Computed values

[HSE06@PBE] chalcopyrite MgSiN2, (1 1 0)-oriented surface, slab thickness = 4.9 Å: calculated electronic band gap = 3.20 eV; vs lab value: bulk MgSiN2 (Pna21): band gap = 5.6 eV (X-ray emission and absorption)
[DFT (LDA)] Al2Ga4P3Sb3 in #8 (remark: doubtful: the gap is so narrow that the bands may be inverted): directional harmonic mean hole mass ⟨1/m_h*⟩⁻¹ = 0.149 m_0
[WC] ordered AuZn0.75Cd0.25 in #166 (remark: doubtful: it includes the strain energy of another functional's geometry): energy of mixing ΔE_mix (reference states: AuCd and AuZn, both in space group R-3m) = 22.84 meV atom⁻¹
[DFT-PBE] AlTa in #166, neutral missing Ta atom, 32-site supercell: avg. 1NN radial relaxation around the defect (+ outward, − inward) = 0.000 Å, maximum host-atom displacement = 0.057 Å